Simulation summary

* clean m-HfO<sub>2</sub>(-111), surface Hf atom (bonded to 6 O and 2 H, and to B of the adsorbate; 1.3 Å below the adsorbate-free surface's top heavy atom) beside reacted B2H6 (rearranged), surface coverage 0.76 nm⁻²: PBEsol ΔSCF on r²SCAN+rVV10 geometries (remark: its lab check passed, but had no case like this; other products may be lower; less sure for a transition metal in a compound) Hf 4f7/2 binding energy shift relative to the substrate peak 0.08 eV